Calculated properties

With PBEsol, we obtain for rhombohedral sodium azide (under 6 GPa) a lowest optical phonon at the zone centre (negative if imaginary) of 147.4 cm⁻¹.
Calculations on AlB2N2P (space group I-4m2) (+2.4% biaxial strain in the (001) plane) with HSE06@PBE yield a calculated band gap of 2.0 eV.